{"formula": "Ge₂La₆S₁₄Ti", "sg": "P3, #143", "xc": "r2SCAN", "ab-plane hole mass [mₑ]": 45}
{"formula": "KHg2VBr8", "sg": "P-1", "xc": "r2SCAN+rVV10", "effective mass of holes in a direction inclined at 20° to [101] [mₑ]": 4.4, "hole mass 11° off the (010) normal [mₑ]": 6.9, "effective mass of holes in a direction inclined at 9° to [10−1] [mₑ]": 19}